Calculated properties

crystal & symmetry & theory & total (electronic + ionic) dielectric constant \\
\hline
Te$_2$SeO$_7$ & Pmn2$_1$, No. 31 & r²SCAN and r²SCAN+rVV10 & 14.1 \\
RuSi4P4 & P1 & r²SCAN & 16.4 \\
Ba$_2$SrO$_3$ & Immm, No. 71 & r²SCAN & 39.9 \\
SrMgTe$_2$ & R$\bar{3}$m, No. 166 & r²SCAN and r²SCAN+rVV10 & 14.5 \\
MnSbF4 & I41/amd & r²SCAN+U and HSE06 & 28.0 \\
InZr$_2$(PO$_4$)$_3$ & R$\bar{3}$c, No. 167 & r²SCAN & 25.2 \\
La$_2$I$_5$ & P2$_1$/m, No. 11 & r²SCAN+rVV10 and PBEsol & 12.1 \\
LiInRh$_4$O$_8$ & F$\bar{4}$3m, No. 216 & r²SCAN & 10.9 \\
Ca$_2$Ag$_3$TaO$_6$ & C2/m, No. 12 & r²SCAN & 10.5 \\
MgGa2GeN4 & I-42m & r²SCAN & 9.3 \\
MgMnSe2 & P-4m2 & r²SCAN+rVV10 and HSE06 & 7.2 \\
TlLuSe$_2$ & R$\bar{3}$m, No. 166 & r²SCAN and r²SCAN+rVV10 & 21.3 \\